First-principles data

When B2H6 adsorbed on α-quartz SiO2(0001) with 9.7 × 10¹⁴ geminal silanols per cm² (associative (non-dissociative) adsorption at 0.70 nm⁻²) is calculated with r2SCAN+rVV10 (remark: this method missed its lab check), the E_slab+ads − E_slab − E_ads,free is -0.24 eV.